a 2-atom Mn cluster on α-cristobalite SiO2(101) with 2.4 OSiMe3 and 2.4 OH per nm², lowest form found, unreacted with the surface; r2SCAN+rVV10 (remark: this method missed its lab check; may include a change of the surface itself; an atom lies within the surface; rests on an intact structure that is metastable against reacting with the surface); binding energy per atom against free atoms (positive if bound): 0.66 eV